| formula | case | theory | remark | peak cross-section of the O K-edge absorption (1st of 3 peaks) [Mb] | peak cross-section of the O K-edge absorption (2nd of 3 peaks) [Mb] | peak cross-section of the O K-edge absorption (3rd of 3 peaks) [Mb] |
|---|---|---|---|---|---|---|
| am-InGaZnO<sub>4</sub> | O atom (neighbours Ga at 1.82 Å (which has 4 O), Zn at 1.89 Å (3 O), In at 2.17 Å (6 O)), defect-free, quenched sample 3, 1 eV broadening, energy scale calibrated to ZnO's measured peak | r2SCAN with half a core hole | not checked against measurements; a learned potential made the glass | 1.04 | 1.27 | 0.50 |
| am-In<sub>2</sub>O<sub>3</sub> | O atom (neighbours In at 2.11 Å (which has 5 O), In at 2.11 Å (5 O), In at 2.15 Å (5 O), In at 2.30 Å (5 O)), defect-free, quenched sample 3, 1 eV broadening, energy scale calibrated to ZnO's measured peak | r2SCAN with a full core hole | not checked against measurements; a learned potential made the glass | 1.33 | 0.49 | 0.43 |